First-principles data

ordered Cd0.5Zn0.5S (P3m1), on the lattice of CdZnSe2 by HSE06@PBE => calculated smallest direct gap 1.996 eV
NaH6SeO6F (R3), on the lattice of NaH6TeO6F by PBE (remark: doubtful) => calculated smallest direct gap 3.230 eV
GeSe, 2D sheet, -1.5% biaxial strain in its plane by HSE06 (remark: doubtful) => calculated smallest direct gap 1.119 eV
SnGeSi2O8 (P2/m), +1.5% biaxial strain in the (001) plane by PBE => calculated smallest direct gap 2.280 eV
K3PBr6 (Fm-3m), at 1 GPa by HSE06 => calculated smallest direct gap 3.318 eV
KRbInCuCl6 (F-43m) by r2SCANh => calculated smallest direct gap 0.899 eV
CdZnNbVO7 (P1) by PBE => calculated smallest direct gap 2.864 eV
ScInO3 (R32), +3% biaxial strain in the (0001) plane by PBE => calculated smallest direct gap 2.225 eV